Simulation summary

* the gas-phase reaction MoOF4 + Si(OOH)(OSiH3)3 → MoO(OOSi(OSiH3)3)F3 + HF, second reactant: a molecular model of a hydroperoxide; surface modeled: silica: ωB97M-V//ωB97X-D3(BJ) (remark: another of the model's groups binds in the highest saddle, which may lie too low) Eckart tunneling correction factor for the highest transition state at 100 °C 1.3, Eckart tunneling correction factor for the highest transition state at 200 °C 1.2, Eckart tunneling correction factor for the highest transition state at 300 °C 1.1, Eckart tunneling correction factor for the highest transition state at 400 °C 1.1
* metathesis reaction SiH2I2 + SiH3N(CH3)2 → SiHI2N(CH3)2 + SiH4 in the gas phase: ωB97M-V//ωB97X-D3(BJ) Eckart tunneling correction factor for the highest transition state at 100 °C 1.1, Eckart tunneling correction factor for the highest transition state at 200 °C 1, Eckart tunneling correction factor for the highest transition state at 300 °C 1, Eckart tunneling correction factor for the highest transition state at 400 °C 1
* the gas-phase silylation InCl3 + SiH4 → In(SiH3)Cl2 + HCl: ωB97M-V//ωB97X-D3(BJ) Eckart tunneling correction factor for the highest transition state at 100 °C 3, Eckart tunneling correction factor for the highest transition state at 200 °C 1.9, Eckart tunneling correction factor for the highest transition state at 300 °C 1.5, Eckart tunneling correction factor for the highest transition state at 400 °C 1.4
* oxidative addition of CH3CH2I to Rh(acac)(CO) to form Rh(C2H5)(acac)I(CO) in the gas phase, acac: acetylacetonate: ωB97M-V//ωB97X-D3(BJ) Eckart tunneling correction factor for the highest transition state at 100 °C 1, Eckart tunneling correction factor for the highest transition state at 200 °C 1, Eckart tunneling correction factor for the highest transition state at 300 °C 1, Eckart tunneling correction factor for the highest transition state at 400 °C 1
* metathesis reaction NbCl5 + Si2H6 → NbHCl4 + SiH3SiH2Cl in the gas phase: ωB97M-V//ωB97X-D3(BJ) Eckart tunneling correction factor for the highest transition state at 100 °C 1, Eckart tunneling correction factor for the highest transition state at 200 °C 1, Eckart tunneling correction factor for the highest transition state at 300 °C 1, Eckart tunneling correction factor for the highest transition state at 400 °C 1
* gas-phase oxidative addition of NH3 to Rh(CH2CHCH2)(CO)2 to form RhH(CH2CHCH2)(NH2)(CO)2: ωB97M-V//ωB97X-D3(BJ) Eckart tunneling correction factor for the highest transition state at 100 °C 2.1, Eckart tunneling correction factor for the highest transition state at 200 °C 1.6, Eckart tunneling correction factor for the highest transition state at 300 °C 1.4, Eckart tunneling correction factor for the highest transition state at 400 °C 1.2
* bimolecular gas-phase abstraction step O + SiH4 → SiH3 + OH: ωB97M-V//ωB97X-D3(BJ) (remark: a structure keeps a stray imaginary mode) Eckart tunneling correction factor for the highest transition state at 100 °C 1.2, Eckart tunneling correction factor for the highest transition state at 200 °C 1.1, Eckart tunneling correction factor for the highest transition state at 300 °C 1.1, Eckart tunneling correction factor for the highest transition state at 400 °C 1.1
* protolysis reaction NbCl5(g) + (CH3)3CNH2(g) → Nb((CH3)3CNH)Cl4(g) + HCl(g): ωB97M-V//ωB97X-D3(BJ) Eckart tunneling correction factor for the highest transition state at 100 °C 1.2, Eckart tunneling correction factor for the highest transition state at 200 °C 1.1, Eckart tunneling correction factor for the highest transition state at 300 °C 1.1, Eckart tunneling correction factor for the highest transition state at 400 °C 1